DFT results

ZrNiSi₂ in Pmn2₁, No. 31, +3% uniaxial deformation along [001] by DFT-LDA → N(E) within ~0.2 eV of EF 0.333 states/eV per atom
RhAl₃ in Pm3̄m, No. 221, +1% uniaxial deformation along [111] by rev-vdW-DF2 → N(E) within ~0.2 eV of EF 0.317 states/eV per atom, mean Fermi velocity ⟨vF⟩ 6.289 10⁵ m/s, strain energy Es 0.501 meV atom⁻¹, uniaxial stress (tension positive) 1.085 GPa
TaMoSe₄ in P6̄m2, No. 187, +2% (0001) biaxial strain by PBE+D3(BJ) → N(E) within ~0.2 eV of EF 0.429 states/eV per atom, strain energy Es 10.03 meV atom⁻¹, half-trace of the in-plane stress tensor (compression negative) 3.933 GPa
VNbSe₄ in P6̄m2, No. 187, biaxially strained by +1.6% in the (0001) plane, cell otherwise fixed by PBE+D3(BJ) → N(E) within ~0.2 eV of EF 0.581 states/eV per atom, spin polarization ratio near the Fermi energy -17.76 %, maximum spin magnetic moment on a single atom 0.930 μB, strain energy Es 5.514 meV atom⁻¹, half-trace of the in-plane stress tensor (compression negative) 2.888 GPa
YNbCoAu in Amm2, -1.5% uniaxial strain along [001] by DFT-LDA → N(E) within ~0.2 eV of EF 0.541 states/eV per atom, mean Fermi velocity ⟨vF⟩ 3.396 10⁵ m/s
ZrMoPBr in Pmm2, No. 25 by GGA-PBE → N(E) within ~0.2 eV of EF 0.379 states/eV per atom, mean Fermi velocity ⟨vF⟩ 4.183 10⁵ m/s
AuSn₂ in Fm3̄m, No. 225, at the lattice parameters of PtSn₂ by rSCAN → N(E) within ~0.2 eV of EF 0.456 states/eV per atom, mean Fermi velocity ⟨vF⟩ 10.61 10⁵ m/s
Ti₂SiGe in Pmmm, No. 47, strained +4.5% in shear between [010] and [001] by WC → N(E) within ~0.2 eV of EF 0.541 states/eV per atom
delta′-Ti₂N, +1.6% (001) biaxial strain by GGA-PBE → N(E) within ~0.2 eV of EF 0.485 states/eV per atom, strain energy Es 8.484 meV atom⁻¹, half-trace of the in-plane stress tensor (compression negative) 6.471 GPa
Pt2Mo-type MoNi₂, +1% (001) biaxial strain by GGA-PBEsol → N(E) within ~0.2 eV of EF 0.716 states/eV per atom, mean Fermi velocity ⟨vF⟩ 3.897 10⁵ m/s, strain energy Es 3.330 meV atom⁻¹, half-trace of the in-plane stress tensor (compression negative) 4.637 GPa
TaCu in R3̄m, No. 166, +2.25% (0001) biaxial strain by GGA-PBEsol → N(E) within ~0.2 eV of EF 0.763 states/eV per atom, mean Fermi velocity ⟨vF⟩ 5.042 10⁵ m/s, half-trace of the in-plane stress tensor (compression negative) 7.297 GPa
TiNbC2 in P4/mmm, +4.5% biaxial strain in the (001) plane by r²SCAN → N(E) within ~0.2 eV of EF 0.328 states/eV per atom, mean Fermi velocity ⟨vF⟩ 6.478 10⁵ m/s
SnSi₃C₂Ge₂ in Pmm2, No. 25 by r²SCAN → N(E) within ~0.2 eV of EF 0.198 states/eV per atom
ScGaO₃ in Pm3̄m, No. 221 by GGA-PBEsol → N(E) within ~0.2 eV of EF 0.964 states/eV per atom, polycrystalline shear modulus in the Voigt-Reuss-Hill approximation 17.94 GPa, polycrystalline Young's modulus (Hill) 51.26 GPa, elastic stiffness constant C11 231.2 GPa, elastic stiffness constant C12 64.80 GPa, elastic stiffness constant C44 1.16 GPa
LiHgB2C2 in P-3m1, at 8 GPa by PBE+D4 → N(E) within ~0.2 eV of EF 0.241 states/eV per atom
C16 Zr₂Ni in I4/mcm, No. 140 by WC+SOC → N(E) within ~0.2 eV of EF 1.102 states/eV per atom
NaZnO₄ in P2/m, No. 10, +0.75% uniaxial deformation along [010] by GGA-PBEsol → N(E) within ~0.2 eV of EF 0.756 states/eV per atom, strain energy Es 0.160 meV atom⁻¹, uniaxial stress (tension positive) 0.536 GPa
Sr2Pd2In in C2/c, +4.5% biaxial strain in the (100) plane by GGA-PBEsol → N(E) within ~0.2 eV of EF 0.482 states/eV per atom, strain energy Es 24.32 meV atom⁻¹, half-trace of the in-plane stress tensor (compression negative) 3.336 GPa
CoV₂ in Fm3̄m, No. 225 by GGA-PBE → N(E) within ~0.2 eV of EF 1.675 states/eV per atom, mean Fermi velocity ⟨vF⟩ 2.395 10⁵ m/s
HfTi₄N₅ in I4/m, No. 87, +3% uniaxial deformation along [001] by r²SCAN → N(E) within ~0.2 eV of EF 0.424 states/eV per atom, strain energy Es 13.78 meV atom⁻¹, uniaxial stress (tension positive) 14.59 GPa
Ga4N3As in P3m1, -3% uniaxial strain along [1-100] by optB88-vdW → N(E) within ~0.2 eV of EF 0.148 states/eV per atom
CaMnFeBi₂ in I4̄m2, No. 119 by GGA-PBEsol → N(E) within ~0.2 eV of EF 0.759 states/eV per atom, spin polarization ratio near the Fermi energy 18.59 %, maximum spin magnetic moment on a single atom 2.929 μB
Nb₂Si₃C₅ in R3m, No. 160 by LAK → N(E) within ~0.2 eV of EF 0.281 states/eV per atom
B2 TiPt in Pm3̄m, No. 221, external pressure of 3 GPa by GGA-PBEsol → N(E) within ~0.2 eV of EF 1.375 states/eV per atom, mean Fermi velocity ⟨vF⟩ 4.032 10⁵ m/s